{"compound": "CaMnGe", "space_group": "P4/nmm", "method": "r²SCAN", "bulk elastic modulus [GPa]": 57}
{"compound": "LiTlNiF₆", "space_group": "P4₂nm", "method": "r2SCAN+U", "bulk elastic modulus [GPa]": 72}
{"compound": "ScTeS", "space_group": "Cmcm", "method": "r2SCAN+rVV10", "bulk elastic modulus [GPa]": 53}
{"compound": "SmSnBi", "space_group": "Cmcm", "method": "r2SCAN+rVV10", "bulk elastic modulus [GPa]": 62}
{"compound": "foordite SnNb₂O₆", "method": "r2SCAN+rVV10", "bulk elastic modulus [GPa]": 114}
{"compound": "ZrNF", "space_group": "P2₁/c", "method": "r²SCAN", "bulk elastic modulus [GPa]": 162}
{"compound": "magnetoplumbite-type CaAl₁₂O₁₉", "method": "r2SCAN+rVV10", "bulk elastic modulus [GPa]": 222}
{"compound": "AlSb", "space_group": "P6₃/mmc", "method": "r2SCAN+rVV10", "bulk elastic modulus [GPa]": 69, "experimental value": "AlSb (sphalerite, F-43m): bulk modulus = 59.3 GPa (300 K, from elastic constants, ultrasonic wave propagation)"}
{"compound": "BeGa₂O₄", "space_group": "P2₁/m", "method": "r²SCAN", "bulk elastic modulus [GPa]": 161}
{"compound": "CaBi2", "space_group": "Cmcm", "method": "PBEsol", "bulk elastic modulus [GPa]": 44}
{"compound": "MoNi₂Rh", "space_group": "Pmm2", "method": "r²SCAN", "bulk elastic modulus [GPa]": 264}
{"compound": "LiAcBi", "space_group": "P-6m2", "method": "PBEsol", "bulk elastic modulus [GPa]": 46}